Simulation summary

We ran r2SCAN on the Cr2Te3(10-10) surface (space group P-31c) (half a layer of Cr2Te4 termination above Cr3Te4) and found that its E_vac − EF is 5.11 eV.

When the SnZnSm(10-10) surface (space group P63/mmc) (half a layer of Sm termination above ZnSn) is calculated with r2SCAN, the E_vac − EF is 3.15 eV.

We ran r2SCAN on the (110) surface of Heusler Co2TiSn (space group Fm-3m) (ending in Co2TiSn over Co2TiSn) and found that its E_vac − EF is 4.49 eV.

When the (001) surface of TiNbO4 (space group Cm) (ending in TiO over 2 O) is calculated with r2SCAN, the E_vac − EF is 5.36 eV.

When the NiDyP(10-10) surface (space group P63/mmc) (0.5 Dy (out of 2 Dy) termination above Ni (out of NiP), P (out of NiP), 1.5 Dy (out of 2 Dy) and NiP) is calculated with r2SCAN, the E_vac − EF is 2.90 eV.

When the Ru3PuB2(0001) surface (space group P6/mmm) (3 Ru termination above PuB2) is calculated with r2SCAN, the E_vac − EF is 4.34 eV.

We ran r2SCAN on the SbO5As(0 1 1) surface (space group P212121) (O termination above O, As and O) and found that its E_vac − EF is 8.35 eV.

When the Co2CeGe2(0 0 1) surface (space group I4/mmm) (half a layer of Ce termination above Ge) is calculated with r2SCAN, the E_vac − EF is 2.51 eV.

We ran r2SCAN on the (20-1) surface of Ca3Ag4In2 (space group C2/m) (ending in half a plane of Ca over In) and found that its E_vac − EF is 3.47 eV.

When the Bi11Ba13O36(2 1 2) surface (space group P-1) (Ba8O7 (out of Ba12O10) termination above O) is calculated with r2SCAN, the E_vac − EF is 2.69 eV.

We ran r2SCAN+rVV10 on the (100) surface of SrLaO (space group C2/m) (ending in 2 La over 4 O) and found that its E_vac − EF is 3.30 eV.

When the (110) surface of ZnPt2AuO6 (space group Cmmm) (ending in 2 O over ZnPt) is calculated with r2SCAN, the E_vac − EF is 7.44 eV.